transition-state theory on rev-vdW-DF2//r2SCAN+rVV10 (no better than guessing on published processes) gives the initial uptake of tetrakis(dimethylamido)hafnium after the inhibitor acetylacetone (enol) (100 Pa; a full layer wherever it stays) on bare TiN(100) versus amorphous HfO2 with 6.7 OH per nm² (precursor at 10 Pa) (remark: this method missed its lab check on sticking probabilities; first steps on ideal surfaces, not a film's selectivity; one patch of a glass that a learned potential made; the limits are for a further step that takes 1 s or no time; this approach missed its lab check on selectivity; uptake on HfO2 may be too low; uptake on TiN(100) may be too low) a lower limit of log10 of the uptake rate on TiN(100) over that on HfO2 at 150 °C of -32.8, a lower limit of log10 of the uptake rate on TiN(100) over that on HfO2 at 250 °C of -26.7, an upper limit of log10 of the uptake rate on TiN(100) over that on HfO2 at 150 °C of -26.6 and an upper limit of log10 of the uptake rate on TiN(100) over that on HfO2 at 250 °C of -19.0.